Computed values

- Ti2MoSiGe5 (space group C2): DFT-r2SCAN mean distance d_avg of the 10 nearest atoms from the Mo site 2.737 Å